Calculated properties

LDA predicts that hexagonal ordered In0.5Ga0.5Te (No. 187) has a heat of formation of -0.28 eV/atom.
BLYP gives monoclinic Pd2 Pt1 Si4 V1 (No. 6) a heat of formation of -0.31 eV/atom.
PBE predicts that orthorhombic Au1 Cu1 Zn1 (No. 74) has a heat of formation of 0.02 eV/atom.
MACE-MPA-0 (machine-learned potential) predicts that Co2Pd (P4/mmm) has a heat of formation of 0.73 eV/atom.
PBE predicts that tetragonal ordered W0.5Mo0.5O3 (No. 129) has a heat of formation of -2.06 eV/atom.
PBE gives trigonal S6 Si1 Sn1 Zr1 (No. 156) a heat of formation of -0.38 eV/atom.
PBE predicts that hexagonal C1 Co3 Nd1 Ni1 (No. 191) has a heat of formation of -0.14 eV/atom.
PBE predicts that rhombohedral Al1 Bi1 O3 (No. 160) has a heat of formation of -2.08 eV/atom.
MACE-MPA-0 (machine-learned potential) predicts that cubic Co1 Cr4 Fe1 S8 (No. 216) (remark: not the ground state) has a heat of formation of -0.55 eV/atom.
PBE predicts that hexagonal Bi1 Ta1 Te4 (No. 187) (remark: doubtful: it includes the strain energy of another functional's geometry) has a heat of formation of -0.07 eV/atom.
PBE predicts that rhombohedral Al2 Ca1 O6 Zr1 (No. 155) (remark: doubtful: it includes the strain energy of another functional's geometry) has a heat of formation of -3.11 eV/atom.
LDA gives TaNbAs2 (Imm2) a heat of formation of -0.70 eV/atom.
PET-MAD-S 1.6 (machine-learned potential) predicts that cubic Ca1 In2 Li1 (No. 216) has a heat of formation of -0.39 eV/atom.
PBE gives hexagonal B3 C1 Fe16 Nd4 (No. 187) a heat of formation of -0.11 eV/atom.
vdW-DF-cx predicts that hexagonal Mg1 Ni2 Si1 (No. 194) (remark: doubtful: it includes the strain energy of another functional's geometry) has a heat of formation of -0.43 eV/atom.
PBEsol predicts that orthorhombic As1 Nb1 P1 Ta1 (No. 44) (remark: doubtful: it includes the strain energy of another functional's geometry) has a heat of formation of -0.83 eV/atom.